With r²SCAN, we obtain for the Ta-P pair (Ta on Cu's site and P on Cu's site) in Cu (Fm-3m) (108-site supercell, 3.59 Å apart, on lattice sites 3.57 Å apart, sharing 4 host neighbours) (remark: this method missed its lab check on indium's pairs in Cu and Ag) a binding energy (positive if they attract) of -0.154 eV.
Calculations on single Y atom on freestanding pristine monolayer 1H-MoTe<sub>2</sub> with r2SCAN+rVV10 (remark: this method missed its lab check; at its deepest site the atom has taken the place of one Mo, which it pushed off) yield a binding energy (at its deepest site, against the free atom, positive if bound) of 3.28 eV and an energy relative to bulk Y (at its deepest site) of 1.05 eV.